DFT results

At the r2SCAN + defect scattering theory level, OsSi (osmium monosilicide) [Pm-3m] (remark: not checked against measurements; may not be converged with the cell's size; spin-orbit coupling would change it) shows a residual resistivity per at.% excess Os in the dilute limit, with Si vacancies as the compensating defect of 17.1 μΩ-cm and a residual resistivity per at.% excess Si in the dilute limit, with Os vacancies as the compensating defect of 8.68 μΩ-cm.